[r2SCAN meta-GGA] Σ25 (430)[001] symmetric tilt grain boundary in fcc Ag: shortest Ag-Ag distance = 2.64 Å